Simulation summary

Formula	Symmetry	System	Method	Remark	Result
ZnTe	F-43m	Ta on Zn's site	DD-RSH-CAM	spin-orbit coupling matters here, and is left out; less sure for a partly filled d or f shell; a charge may not be stable	(-1/-2) level relative to the valence band maximum 2.77 eV; (-1/-2) level's depth below the conduction band minimum 0.04 eV
the gas-phase dissociative ionization e⁻ + Al(acac)2 → Al(acac) + acac⁺ (rearranged) + 2 e⁻	-	acac: acetylacetonato	r2SCAN-D4//ωB97X-D3(BJ)	not checked against measurements	minimum energy thermochemically required for the reaction at 0 K 13.55 eV
CsCl-type RuAl(110) / about 5 Å of melt-quenched TiN / CsCl-type RuAl(110) junction	-	lowest-E of 3 small models, layers in order from the bottom up, parallel close-packed rows	LAK + Landauer transport	the same calculation in r2SCAN missed its lab check on sharp joins of pure metals; a learned potential made the glass; the film has reacted with the leads	areal resistance 5.80 fΩ m²; ⟨R⟩, average electron reflection probability 88.7 %; G/A (Landauer) 0.1529 ×10¹⁵ S/m²
bixbyite In2O3	Ia-3	Ti on In's site next to interstitial O, charge 0, spin 1/2, on the In site with 6 O at a mean 2.19 Å, about C1 symmetry, nucleus: In with 6 O at 2.13 to 2.21 Å, 2.15 Å from the atom with the most spin	PBEsol on HSE06 geometries	this charge is never the stable one; the isotropic part lacks core polarization	isotropic part of the ¹¹⁵In hyperfine interaction -28.8 MHz; axial component of the ¹¹⁵In hyperfine tensor, (A∥ − a_iso)/2 -0.66 MHz
γ-VH2	Fm-3m	-	optB88-vdW//rev-vdW-DF2	not checked against measurements	ΔfH at T = 298 K, harmonic, referenced to V(s) + H2(g) at p(H2) = 1 bar -0.173 eV per atom
gas-phase dissociation InCl2(SMe)⁺ → InCl2⁺ + SMe	-	-	ωB97M-V//ωB97X-D3(BJ)	not checked against measurements	fragmentation energy at 0 K 1.69 eV
hexagonal Pd2Si	P-62m, #189	(20-21)-oriented surface, outer planes as cut: Pd/Pd2Si/Si/Pd at depths of 0.0/0.1/0.4/0.5 Å	r2SCAN+rVV10//rev-vdW-DF2	not checked against measurements	surface formation energy (at mid-range chemical potentials) 2.06 J/m2
Cu_i in amorphous Ga2O3	-	total charge +2, EF halfway between the band edges, sample mean over cells with the metal at each cell's lowest-energy site	HSE06 on r2SCAN geometries	not checked against measurements; a learned potential made the glass; the glass settled further in some cells	solution energy referenced to the isolated Cu atom -4.52 eV